Computed values

O6Sn2SrZn (R3, rhombohedral) by r2SCAN → density 6.29 g/cm³, cohesive energy 4.73 eV/atom